{"formula": "zinc blende BP", "sg": "F-43m", "case": "Li interstitial defect, defect charge +1, concentration 1e20 cm⁻³, carrier-phonon scattering not included", "xc": "r2SCAN + T-matrix and Boltzmann transport", "remark": "this method missed its lab check on dopants that give free carriers", "decrease in the lattice contribution to the thermal conductivity at 300 K [%]": 22, "300 K thermal resistivity rise due to defects [m K/kW]": 0.59}
{"formula": "3C-CSi", "sg": "F-43m", "case": "Fe on the C site, 1×10²⁰ cm⁻³ neutral defects, iron relaxed off-site into a vacancy–interstitial-like configuration", "xc": "PBEsol (partly with r2SCAN force constants) + T-matrix and Boltzmann transport", "remark": "the same calculation in r2SCAN missed its lab check; may not be converged in the phonon mesh; from a small supercell, whose images affect the defect strongly; rough, as a distortion around the defect is nearly unstable", "decrease in the lattice contribution to the thermal conductivity at 300 K [%]": 69, "300 K thermal resistivity rise due to defects [m K/kW]": 4.7}
{"formula": "wurtzite AlN", "sg": "P63mc", "case": "Ca on Al's site, charge -1, no free-carrier scattering, 1e20 defects/cm³, averaged over directions", "xc": "r2SCAN + T-matrix and Boltzmann transport", "remark": "this method missed its lab check on dopants that give free carriers; the defect's scattering is probably a little low", "decrease in the lattice contribution to the thermal conductivity at 300 K [%]": 53, "300 K thermal resistivity rise due to defects [m K/kW]": 3.3}
{"formula": "gallium nitride (GaN)", "case": "Er on the Ga site, charge state 0, defect concentration 1×10²⁰ cm⁻³, orientational average", "xc": "PBEsol (partly with r2SCAN force constants) + T-matrix and Boltzmann transport", "remark": "the same calculation in r2SCAN missed its lab check; from a small supercell, whose images affect the defect strongly", "decrease in the lattice contribution to the thermal conductivity at 300 K [%]": 58, "300 K thermal resistivity rise due to defects [m K/kW]": 6.1}
{"formula": "magnesium oxide (MgO)", "case": "C on the O site, charge q = 0, 2S = 2, n_def = 1×10²⁰ cm⁻³", "xc": "HSE06 (partly with r2SCAN force constants) + T-matrix and Boltzmann transport", "remark": "the same calculation in r2SCAN missed its lab check; leaves out scattering by the defect's spin or reorientation; the change in the bonds probably reaches beyond the atoms calculated", "decrease in the lattice contribution to the thermal conductivity at 300 K [%]": 16, "300 K thermal resistivity rise due to defects [m K/kW]": 3.5}
{"formula": "wurtzite ZnO", "sg": "P63mc", "case": "Cd on Zn's site, neutral, 1e20 defects/cm³, averaged over directions", "xc": "r2SCAN + T-matrix and Boltzmann transport", "remark": "this method missed its lab check", "decrease in the lattice contribution to the thermal conductivity at 300 K [%]": 30, "300 K thermal resistivity rise due to defects [m K/kW]": 8.8}
{"formula": "gallium arsenide (GaAs)", "case": "K on the Ga site, q = -2, K relaxed off-site, no electron–phonon scattering, defect density 1e20 cm⁻³", "xc": "HSE06 (partly with r2SCAN force constants) + T-matrix and Boltzmann transport", "remark": "the same calculation in r2SCAN missed its lab check on dopants that give free carriers; the defect's scattering is probably a little low; from a small supercell, whose images affect the defect strongly; rough, as an atom is too loosely held to be harmonic", "decrease in the lattice contribution to the thermal conductivity at 300 K [%]": 63, "300 K thermal resistivity rise due to defects [m K/kW]": 37}
{"formula": "Si", "case": "K interstitial defect, defect charge +1, concentration 1e20 cm⁻³, carrier-phonon scattering not included", "xc": "PBEsol (partly with r2SCAN force constants) + T-matrix and Boltzmann transport", "remark": "the same calculation in r2SCAN missed its lab check on dopants that give free carriers", "decrease in the lattice contribution to the thermal conductivity at 300 K [%]": 42, "300 K thermal resistivity rise due to defects [m K/kW]": 5.5}
{"formula": "zinc indium gallium oxide (ZnInGaO4)", "sg": "R3m", "case": "Ti on the Ga site, ordered approximant, 1e20 defects/cc, each with charge +1, excl. free-carrier scattering, directional avg.", "xc": "HSE06 (partly with r2SCAN force constants) + T-matrix and Boltzmann transport", "remark": "the same calculation in r2SCAN missed its lab check on dopants that give free carriers; the defect's scattering is probably a little low; the real, disordered material conducts heat much less well; probably a little high, from the phonon mesh", "decrease in the lattice contribution to the thermal conductivity at 300 K [%]": 2.9, "300 K thermal resistivity rise due to defects [m K/kW]": 1.2}
{"formula": "zinc blende GeSi", "case": "Nb on the Si site, ordered cell, 1 × 10²⁰ defects per cm³, each with charge -1 and 2 unpaired electrons, no phonon scattering by free carriers", "xc": "r2SCAN + T-matrix and Boltzmann transport", "remark": "this method missed its lab check on dopants that give free carriers; leaves out scattering by the defect's spin or reorientation; the real, disordered material conducts heat much less well", "decrease in the lattice contribution to the thermal conductivity at 300 K [%]": 67, "300 K thermal resistivity rise due to defects [m K/kW]": 16}
{"formula": "zinc blende BN", "case": "P on the B site, defect charge +2, concentration 1e20 cm⁻³, carrier-phonon scattering not included", "xc": "PBEsol (partly with r2SCAN force constants) + T-matrix and Boltzmann transport", "remark": "the same calculation in r2SCAN missed its lab check on dopants that give free carriers; the defect's scattering is probably a little low", "decrease in the lattice contribution to the thermal conductivity at 300 K [%]": 40, "300 K thermal resistivity rise due to defects [m K/kW]": 0.78}
{"formula": "β-Ga2O3", "sg": "C2/m", "case": "Se on O's site, threefold (two octahedral Ga neighbors) O site, neutral, 1e20 defects/cm³, averaged over directions", "xc": "PBEsol (partly with r2SCAN force constants) + T-matrix and Boltzmann transport", "remark": "the same calculation in r2SCAN missed its lab check; probably a little high, from the phonon mesh", "decrease in the lattice contribution to the thermal conductivity at 300 K [%]": 13, "300 K thermal resistivity rise due to defects [m K/kW]": 8.6}